First-principles data

Q: What does optB88-vdW give for a neutral W-on-Nb antisite in NbWSi4 (space group C2/m) (36-atom cell, from the pure elements) (remark: doubtful: it includes the strain energy of another functional's geometry)?
A: The energy of formation is 0.46 eV.

Task: estimate the TPSS result for neutral Ta on the Nb site (Ta_{Nb}) in Nb₂O₁₀TaV (space group P4̄) (28-atom cell, from the pure elements) (remark: doubtful: it includes the strain energy of another functional's geometry).
Answer: energy of formation -0.49 eV

Task: estimate the SevenNet-0 (machine-learned potential) result for a neutral Co-on-Si antisite (next to 4 Co) in Co2NiSi6 (space group P-3m1) (36-atom cell, from the pure elements).
Answer: energy of formation -0.49 eV

Task: estimate the vdW-DF-C09 result for a neutral S monovacancy (VS) in Cd₄SSe₃ (space group P3m1) (32-atom cell, from the pure elements) (remark: doubtful: it includes the strain energy of another functional's geometry).
Answer: energy of formation 3.43 eV

Task: estimate the GGA-PBEsol result for a neutral Ge vacancy (site 4 of 5) in Ge7Si (space group Pmm2) (under +3% of biaxial strain in the (100) plane ({110} on the underlying cubic axes), 32-atom cell, Si-rich).
Answer: energy of formation 3.24 eV

Task: estimate the DFT-LDA result for a neutral Si monovacancy (VSi) in alpha-cristobalite O₂Si (space group P4₃2₁2) (24-atom cell, Si-rich) (remark: doubtful).
Answer: energy of formation 16.47 eV

Task: estimate the PBE+D3(BJ) result for neutral Se on the S site (SeS) (site 2 of 7) in Mo₄S₇Se (space group Cm) (24-atom cell, from the pure elements).
Answer: energy of formation 0.52 eV

Q: What does r²SCAN give for a neutral Ta monovacancy (VTa) (next to 12 Co, 3 Nb and 1 Ti) in Co₈NbTa₂Ti (space group P3m1) (36-atom cell, from the pure elements) (remark: doubtful: it includes the strain energy of another functional's geometry)?
A: The energy of formation is 1.69 eV.

Task: estimate the GGA-PBEsol result for a neutral C self-interstitial (Cᵢ) in B3 CTi (54-atom cell, Ti-rich).
Answer: energy of formation 0.65 eV

Q: What does PET-OMat-S (machine-learned potential) give for a neutral Sb self-interstitial (Sbᵢ) in BaPtSb (space group P6̄m2) (24-atom cell, from the pure elements)?
A: The energy of formation is 1.39 eV.

Task: estimate the GGA-PBE result for a neutral Sb monovacancy (VSb) in KS₂Sb (space group C2/c) (32-atom cell, from the pure elements).
Answer: energy of formation 2.35 eV

Q: What does PBE+D3(BJ) give for a neutral S-on-Sn antisite in SnGeSSe3 (space group P3m1) (24-atom cell, from the pure elements)?
A: The energy of formation is 2.22 eV.